According to DFT (r2SCAN), gold substituting for gallium in InGaZnO$_4$ in #10 (with its cations ordered, in its lowest form at each charge) (remark: not checked against measurements) has a relaxation volume ΔV$_{rel}$ of the -1 charge state, Fermi energy at the valence band edge of 10.0 Å³ and a relaxation volume in charge state -1 with the Fermi level at the conduction band minimum of 6.8 Å³.